{"compound": "AuCuSn₂", "space_group": "Pnnm, no. 58", "method": "LDA+SOC", "density of states within about 0.2 eV of the Fermi level [states/eV per atom]": 0.340}
{"compound": "AgAs2", "space_group": "I4/mmm", "method": "LDA", "density of states within about 0.2 eV of the Fermi level [states/eV per atom]": 0.321, "mean Fermi velocity [10⁵ m/s]": 10.12}
{"compound": "samarium monosulphide", "space_group": "Fm3̄m, no. 225", "method": "r2SCAN+rVV10", "density of states within about 0.2 eV of the Fermi level [states/eV per atom]": 1.050, "mean Fermi velocity [10⁵ m/s]": 1.645, "spin polarisation near the Fermi level [%]": 82.69, "largest spin moment on one atom [μB]": 5.388}
{"compound": "MgCrO₃", "space_group": "Pm3̄m, no. 221", "method": "r²SCAN", "density of states within about 0.2 eV of the Fermi level [states/eV per atom]": 0.746, "spin polarisation near the Fermi level [%]": 100, "largest spin moment on one atom [μB]": 1.953}
{"compound": "copper indium telluride", "space_group": "P4/mmm, no. 123", "method": "LDA", "density of states within about 0.2 eV of the Fermi level [states/eV per atom]": 0.464, "mean Fermi velocity [10⁵ m/s]": 7.448, "energy relative to the I-42d structure [meV/atom]": 211.4}
{"compound": "PbSnBi₂", "space_group": "P3m1, no. 156", "system": "-0.75% biaxial strain in the (0001) plane", "method": "MS2", "density of states within about 0.2 eV of the Fermi level [states/eV per atom]": 0.305}
{"compound": "TiSiP2I2", "space_group": "Pm", "system": "at 0.5 GPa", "method": "rev-vdW-DF2", "density of states within about 0.2 eV of the Fermi level [states/eV per atom]": 0.319}
{"compound": "Fe₅Pt₃Ni₂", "space_group": "P4/mmm, no. 123", "system": "-3% biaxial strain in the (100) plane", "method": "revPBE", "density of states within about 0.2 eV of the Fermi level [states/eV per atom]": 0.750, "spin polarisation near the Fermi level [%]": -54.38, "largest spin moment on one atom [μB]": 2.845}
{"compound": "TiNbAl6", "space_group": "Cmmm", "system": "-1.5% uniaxial strain along [100], other dimensions held", "method": "optB88-vdW", "density of states within about 0.2 eV of the Fermi level [states/eV per atom]": 0.320, "energy relative to the unstrained cell [meV/atom]": 3.155, "uniaxial stress, positive in tension [GPa]": -4.411}
{"compound": "Mg₂AsH", "space_group": "R3̄m, no. 166", "system": "at 10 GPa", "method": "PBEsol", "remark": "doubtful", "density of states within about 0.2 eV of the Fermi level [states/eV per atom]": 0.036}
{"compound": "CoRh", "space_group": "P4/mmm, no. 123", "method": "SCAN", "density of states within about 0.2 eV of the Fermi level [states/eV per atom]": 1.020, "spin polarisation near the Fermi level [%]": -25.00, "largest spin moment on one atom [μB]": 1.956}
{"compound": "Ti₄VN₅", "space_group": "R3̄m, no. 166", "system": "+2.25% biaxial strain in the (11-20) plane, other dimensions held", "method": "LDA", "density of states within about 0.2 eV of the Fermi level [states/eV per atom]": 0.496}